| Crystal | System | Functional | Result |
|---|---|---|---|
| aqueous [MoO₃(C₂H₃O₂)₂(H₂O)]²⁻ ion | distorted octahedral, singlet, ligand bound by 2 carboxyl O; ligand, in any protonation state: acetate | B3LYP-D4/C-PCM with no outer waters | bond length from Mo to the ligand's carboxyl O 2.247 Å; bond length from Mo to oxo 1.743 Å; bond length from Mo to water 2.309 Å |
| aqueous [MoO₃(C₆H₄NO₂)(OH)]²⁻ ion | distorted octahedral, singlet, ligand bound by 1 carboxyl O and 1 ring N; ligand, in any protonation state: picolinate | B3LYP-D4/C-PCM with no outer waters | bond length from Mo to the ligand's carboxyl O 2.278 Å; bond length from Mo to the ligand's ring N 2.414 Å; shortest bond length from Mo to oxo 1.747 Å; longest bond length from Mo to oxo 1.766 Å; bond length from Mo to hydroxide 2.079 Å |